DFT results

| Formula | Symmetry | System | Method | Result |
|---|---|---|---|---|
| one Mn atom on a free-standing 1H-WSe₂ sheet with an isolated W vacancy | - | where it lands from above | r²SCAN+rVV10 | net atomic charge of Mn from Bader analysis 0.99 e; Hirshfeld moment on Mn 2.92 μ_B; total magnetic moment 1 μ_B; nearest-neighbor Mn–Se distance 2.44 Å; nearest-neighbor Mn–W distance 3.20 Å |
| TiN | Fm3̄m | Ti-site Mn at the energy barrier top for 1/2[11̄0] shear on (110) | DFT-r2SCAN | manganese Bader net charge at the nearest site to the fault plane 1.26 e; nearest-neighbour distance of Mn at the site closest to the fault plane 1.98 Å; manganese Bader net charge away from the fault (bulk-like site) 1.35 e; nearest-neighbor distance of Mn far from the fault 2.142 Å; ΔV_rel at a site remote from the fault plane 1.1 Å3 |